Calculated properties

formula, symmetry, functional, remark, net magnetic moment μ [μB/atom]
BaMn2NP, Cmcm, r2SCAN-L, not the ground state, 0.74